According to rev-vdW-DF2, PF₃ adsorbate on IrSi(011) with Si termination, indexed with axes b < a < c (remark: this method missed its lab check) has an Ead (negative = bound) of -1.30 eV and a formation energy E_f with respect to gaseous HF, PH₃ and H₂ of -2.70 eV. According to HSE06 on r2SCAN+rVV10 geometries, tetragonal (P42/nmc) ZrO2 with Nb on 12.5% of the cation sites and N on 6.25% of the anion sites (stress-free, one quasi-random Zr28Nb4O60N4 cell) (remark: not checked against measurements) has a computed electronic band gap (counting any defect levels) of 4.3 eV. According to ωB97M-V//ωB97X-D3(BJ), gaseous CH2OMe (name: methoxymethyl radical) has an AIE of 6.94 eV. At the HSE06-D3//r2SCAN+rVV10 level, N2O adsorbed on a free monolayer of MoS2 (coverage 0.72 per nm², intact) (remark: not checked against measurements) shows an energy of adsorption, negative when adsorption is favorable of -0.22 eV. At the ωB97M-V//r2SCAN+rVV10 level, atomic F adsorbed on amorphous SiO2 with 4.1 Si-CH3 per nm² (surface coverage 0.69 /nm²) (remark: not checked against measurements; one small patch, and a learned potential made the glass; at best metastable, as a reacted form is lower in r2SCAN+rVV10) shows an energy of adsorption, negative when adsorption is favorable of -1.18 eV and an adsorption energy referenced to half a gas-phase F₂ molecule of -0.36 eV. At the harmonic transition-state theory on rev-vdW-DF2 level, scission of surface-bound CNCO into surface-bound CN and CO on Co(0001) (remark: this method missed its lab check on barriers) shows a log10 of the forward rate constant in s⁻¹ at 200 °C of 9.0, a log10 of the forward rate constant in s⁻¹ at 300 °C of 9.6, a log10 of the forward rate constant in s⁻¹ at 400 °C of 10.0 and a 300 °C reverse rate constant per site at unit coverages, log10(k/s⁻¹) of -0.5. According to r²SCAN, a Ga atom (bonded to 4 O; 3.34 Å from the defect) at an O vacancy holding one H (charge +1; as H on metal; the missing O was bonded to 1 In, 1 Ga and 2 Zn; nearest metals Ga at 1.9 Å, Zn at 2.3 Å, Zn at 2.4 Å, In at 2.5 Å and Zn at 3.2 Å) in a-InGaZnO₄ (remark: not checked against measurements; a learned potential made the glass; without the cell's charged background, about 0.2 eV higher per unit of positive charge; with the core hole its sign may differ) has a Ga 1s BE shift (initial state only) vs. mean Ga BE of the defect-free film of 0.04 eV and an initial-state Ga 1s core-level binding energy shift relative to the same atom in the defect-free structure of 0.03 eV. At the HSE06 ΔSCF on r2SCAN+rVV10 geometries level, an F atom (bonded to W; accepting an H bond from O; one of 4 alike) of intact adsorbed WF6 on a-HfO₂ (6.7 OH/nm²) (at a coverage of 0.84/nm²) (remark: not checked against measurements; one small patch, and a learned potential made the glass; partly dissociated, with a bond stretched by over 18%; a bond of the surface opens) shows a F 1s binding energy minus that of F bonded to W in gaseous WF₆ of -3.78 eV. According to r²SCAN, Si at the Mo/β-Si₃N₄ coincidence phase boundary, (110) plane of Mo against (0001) plane of β-Si₃N₄ (one solute atom per 1.05 nm², with Si₃N₄ strained 3.6% and 1.5% to fit a 15:2 surface-cell match at 19.5° rotation) (remark: this method missed its lab check; an idealized interface, with no sites tried inside the Si3N4; the fracture surfaces are metastable; includes a transfer of charge that parted faces wouldn't have) has a solute-induced change in the work of separation per solute atom in the Rice-Wang model, solute on the Si₃N₄ side after fracture (negative = embrittling) of 0.17 eV and an areal change in work of separation caused by the solute (negative if embrittling), solute on the Si₃N₄ fracture surface of 0.03 J/m^2. At the DD-RSH-CAM level, As replacing Ge (As_Ge) in triclinic ordered GeSe₀.₇₅S₀.₂₅ (space group No. 2) (ordered alloy, host site 2i (neighbors: 1 × S, 2 × Se, ⟨d⟩ = 2.53 Å)) shows a nearest-neighbour distance dNN of As (neighbour: S), charge +1 of 2.29 Å, an off-centre displacement of the As atom at charge +1 of 0.24 Å, a nearest-neighbour distance dNN of As (neighbour: Se), charge -1 of 2.44 Å and an off-centre displacement of the As atom at charge -1 of 0.93 Å. According to r2SCAN+rVV10, the reaction [CH3O3S]* + HfCp(NMe2)3 → NMe2* + [CH3O3S]Hf(C5H5)(NMe2)2 (HfCp(NMe2)3 = (cyclopentadienyl)tris(dimethylamido)hafnium) at a full inhibitor layer of methanesulfonic acid (bound by MeSO3H → CH3SO3* + ½ H2; 5.4 per nm²) on clean (111) surface of copper (1.48 nm² periodic slab model) (remark: not checked against measurements; a surface atom is drawn up, over an unknown barrier; an inhibitor lifts off the surface, over an unknown barrier; from a constrained structure, not a true saddle; the reference layer relaxed to a lower form) has a TS energy relative to separated reactants of 1.36 eV and a transition-state energy relative to the adsorbed state of 2.10 eV. At the B2GP-PLYP-D3(BJ)//ωB97X-D3(BJ) level, gaseous RuI3 (name: ruthenium triiodide) (remark: not checked against measurements; probably a little low, as the bonds to iodine come out too short) shows an EA (vertical) of 2.93 eV and a VDE of the anion of 3.80 eV. At the optB88-vdW//rev-vdW-DF2 level, the reaction Rh(CH3CH(CH2)CH3)Cl2* → Rh(CH3C(CH2)CH3)Cl2* + H* on Al/Rh-terminated RhAl(110) (remark: the same calculation in rev-vdW-DF2 missed its lab check; the saddle is mainly another motion than the bond's breaking; further bonds break past the saddle) shows an intrinsic activation energy of the surface step, from the adsorbed reactant of 0.29 eV. According to PBEsol ΔSCF on HSE06 geometries, a Si atom (bonded to 1 H at 1.49 Å, 2 O at 1.62 to 1.64 Å and 1 Si at 2.48 Å; bonded to the added H; 0.1 Å into the Si from the interface) at interstitial H (charge 0; spin moment 1 μB; 0.4 Å into the Si from the interface) in a stack of Si4O5N2 on Si(001) (remark: atoms' shifts narrowly missed their lab check; one small model of the interface; the frozen core made Si's shifts 12% too large in test molecules) has an initial-state (IS) core-level shift ΔEIS of Si 2p, with the mean binding energy inside the defect-free silicon taken as zero of 1.02 eV and a Si 2p XPS shift, screening part (ref. average peak position inside defect-free silicon) of 0.75 eV. At the LAK on r2SCAN geometries level, an O atom (bonded to 4 In at 2.12 to 2.29 Å) in In-Ga-Zn oxide (amorphous, 3:1:1 metal atomic ratio) (quenched structure 3, no defects) (remark: such values missed their lab check; a learned potential made the glass) shows a NQCC C_Q for ¹⁷O of 2.73 MHz. According to scalar-relativistic CCSD(T), a neutral Ge atom interacting with a neutral Kr atom in vacuum (lowest electronic state obtained, classical binary collision, repulsive part of the potential only, energy in the centre-of-mass frame) (remark: not checked against measurements) has a σMT(E = 100 eV) of 4.34 Å², a σMT(E = 300 eV) of 2.58 Å², a σMT(E = 1000 eV) of 1.41 Å² and a σMT(E = 3000 eV) of 0.738 Å². According to binary-encounter-Bethe (BEB) theory on Hartree-Fock orbitals with an ωB97M-V threshold, gaseous IrF6 (name: iridium hexafluoride) (remark: not checked against measurements; its ionization threshold is unsure; Hartree-Fock's electronic state may differ from DFT's) has a peak value of the total electron ionisation cross-section Q_ion of 9.40 Å² and a position of the maximum in the electron ionisation cross-section of 126 eV. At the r2SCAN+rVV10 level, the reaction GeH2(g) + Cl* → GeH2Cl* (insertion in a surface bond) at a surface Ge atom next to Ge on Si(001)-(2×1):Cl (2.36 nm² simulation cell) (remark: not checked against measurements) shows a binding energy before reaction (negative if bound) of -0.59 eV and a product energy referenced to the separated reactants of -2.35 eV. At the optB88-vdW//r2SCAN+rVV10 level, the reaction MeSO3H → CH3O3S* + H* (by C-H scission; MeSO3H = methanesulfonic acid) on clean (110) surface of tungsten (1.13 nm² periodic slab model) (remark: not checked against measurements) shows an energy of the adsorbed products relative to the separated reactants, with surface annealing of -1.82 eV. According to RPBE on r2SCAN geometries, interstitial O at the coherent twin boundary on (111) in Ir (space group Fm-3m) (remark: not checked against measurements) has a ΔE_seg, most favourable site in the fault, negative values favouring segregation of -0.021 eV. According to transition-state theory on HSE06-D3(BJ)//r2SCAN+rVV10, the reaction Si2H6(g) + H* → SiH3* + SiH4(g) (exchange with a surface group; the molecule's Si atom gives one of its own H atoms to the leaving group, and takes the surface's) at a surface Si atom at a step's edge on hydrogen-covered silicon (001)-2×1 surface containing nonrebonded SB steps (4.73 nm² simulation cell) (remark: not checked against measurements) has a base-10 logarithm of the per-site rate (s⁻¹, per free site) of barrier crossing from the gas at 1 Torr and 400 °C of -7.3, a base-10 logarithm of the per-site rate (s⁻¹, per free site) of barrier crossing from the gas at 1 Torr and 600 °C of -5.0, a base-10 logarithm of the per-site rate (s⁻¹, per free site) of barrier crossing from the gas at 1 Torr and 800 °C of -3.6, a base-10 logarithm of the per-site rate (s⁻¹, per free site) of barrier crossing from the gas at 1 Torr and 1000 °C of -2.5, a log10 of the surface reaction rate constant in s⁻¹, starting from the adsorbed state, at 400 °C of -0.3 and a log10 of the surface reaction rate constant in s⁻¹, starting from the adsorbed state, at 600 °C of 2.5. At the r2SCAN+rVV10 level, rutile-type TiO₂ ((001) thin film, -0.5% in-plane biaxial strain, P42/mnm structure, parent rutile axes a ≤ b) (remark: not checked against measurements) shows a lattice parameter a of 4.561 Å, a unit-cell edge length b of 4.561 Å, a cell parameter along the c axis of 2.960 Å and a V per formula unit of 30.79 Å3. According to scalar-relativistic MP2, a neutral Ni atom interacting with a neutral Pt atom in vacuum (lowest-energy state found, with respect to the isolated atoms) (remark: not checked against measurements; lacks spin-orbit coupling, which matters here) has a potential energy of interaction with the atoms 1 Å apart of 153.3 eV, a potential energy of interaction with the atoms 1.1 Å apart of 92.81 eV, a potential energy of interaction with the atoms 1.2 Å apart of 56.01 eV, a potential energy of interaction with the atoms 1.3 Å apart of 33.35 eV, a potential energy of interaction with the atoms 1.4 Å apart of 19.21 eV and a potential energy of interaction with the atoms 1.6 Å apart of 6.251 eV. At the PBEsol + transition-state theory with r2SCAN vibrations level, a Pd self-interstitial (Pdᵢ) in cubic AlPd (space group No. 198) (remark: the same calculation in r2SCAN missed its lab check on diffusion in compounds) shows a lg D of the migrating defect, D in cm² s⁻¹, 300 °C of -8.6. At the HSE06 on r2SCAN geometries level, a Zn atom (neighbours O at 1.85, 1.90 and 2.00 Å; H at 1.81 Å; nearest metal Zn at 2.83 Å; 1.81 Å from the defect) at interstitial H (charge 0; as H on metal; nearest metals Zn at 1.8 Å, Zn at 1.8 Å, Zn at 2.1 Å, Zn at 2.4 Å and Ga at 3.0 Å) in amorphous In-Ga-Zn oxide (In:Ga:Zn = 1:3:6) (remark: a learned potential made the glass; the structure isn't a minimum in HSE06; the isotropic part lacks core polarization; this form is never the stable one in HSE06) shows a contact hyperfine coupling to the Zn-67 nucleus of -34.3 MHz, a zinc-67 principal hyperfine parameter A of smallest magnitude of -21.5 MHz, a ⁶⁷Zn hyperfine principal value (intermediate in magnitude) of -35.4 MHz and a ⁶⁷Zn HFC tensor principal value of greatest magnitude of -46.2 MHz. According to r2SCAN ΔSCF on r2SCAN+rVV10 geometries, a surface O atom (bonded to H and 2 Zn; accepting an H bond from O; 0.1 Å above the adsorbate-free surface's top heavy atom) beside reacted EtOH (split into C2H5O (on Zn) and H (on O)) on hydroxylated wurtzite ZnO(0001) surface with 5.6 OH per nm² in bridge sites (at a coverage of 0.92/nm²) (remark: the slab has an unscreened polarization field; other products may be lower) has a final-state relaxation term in BE(O 1s) − BE(substrate O 1s) of 1.07 eV. According to PBEsol on r2SCAN+rVV10 geometries, an isolated Al₂O₃(001) slab of 6 cation layers built from the θ phase (C2/m) (11.8 × 2.9 × 5.6 Å cell setting, 2×1 lateral supercell, uptake of 1 H₂O per 34 Å² of each surface) (remark: not checked against measurements) has an energy relative to bulk corundum (α phase, R3̄c) and isolated H₂O at 0 K of 217.8 meV per cation and an energy of the crystal that it was cut from relative to the bulk α (corundum, R-3c) phase of 94.7 meV per cation. At the scalar-relativistic PBE0 level, an isolated pair of neutral He and Tl atoms (lowest electronic state found, spin-unrestricted) (remark: unlike r2SCAN's) shows a net number of unpaired spins at a separation of 0.6 Å of 1. According to r²SCAN, an O atom (neighbours Ga at 1.83 Å (which has 4 O), Ga at 1.87 Å (4 O), Zn at 2.02 Å (4 O); 1.45 Å from the defect) at an O vacancy (charge +1; the missing O was bonded to 2 Ga and 1 Zn; nearest metals Ga at 1.6 Å, Zn at 1.9 Å, Ga at 2.5 Å, Ga at 3.0 Å and In at 3.5 Å) in amorphous In-Ga-Zn oxide (In:Ga:Zn = 1:3:2) (remark: not checked against measurements; a learned potential made the glass; it may ionize in a larger cell; this form is never the stable one in HSE06) has an isotropic ¹⁷O hyperfine constant a_iso of -110 MHz, a ¹⁷O hyperfine coupling Axx (smallest-magnitude principal value) of -102 MHz, a principal ¹⁷O hyperfine coupling constant of intermediate magnitude of -102 MHz and an oxygen-17 principal hyperfine parameter A of largest magnitude of -126 MHz. According to PBE0-D3(BJ), gaseous TaCl4 has a dipole moment (magnitude) of 0.00 D, a HOMO energy of -5.84 eV, a computed frontier orbital energy gap of 2.72 eV, a zero-point energy, E_ZPE of 12.6 kJ mol⁻¹ and a molar entropy in the standard state at 298 K of 382 J/(mol K). At the scalar-relativistic CCSD(T) level, a neutral Sr atom interacting with a neutral La atom in vacuum (lowest-energy state found, with respect to the isolated atoms) (remark: not checked against measurements) shows a potential energy of interaction with the atoms 1 Å apart of 273.5 eV, a potential energy of interaction with the atoms 1.1 Å apart of 189.0 eV, a potential energy of interaction with the atoms 1.2 Å apart of 131.6 eV, a potential energy of interaction with the atoms 1.3 Å apart of 92.37 eV, a potential energy of interaction with the atoms 1.4 Å apart of 64.97 eV and a potential energy of interaction with the atoms 1.5 Å apart of 46.04 eV. At the r2SCAN+rVV10 with PBEsol's Born charges and ε∞ level, rutile TiO₂ with 2 Ti replaced by Y and 1 oxygen vacancy in a supercell of 8 formula units (lowest arrangement found, (110) film clamped to the lattice of SnO2, space group Imm2, the ideal rutile cell's axes a ≤ b, single domain at 0 K and fixed strain) (remark: this method missed its lab check; for one orientation of the dopants; undoped rutile TiO2 comes out much too soft) shows an average static dielectric constant of 43.5, an out-of-plane ε(0) of 13.8, a static k-value in the a direction of 34.5, a static permittivity in the b direction of 34.5 and a static dielectric constant along c of 61.5.